Calculated properties

Compound; Symmetry; Functional; Computed band gap [eV]; experiment
silica; #140; HSE; 6.85; SiO2 (quartz, P3121): band gap 9.0 eV (approximate)
NaCuSn4Te5; #82; HSE; 0.74; -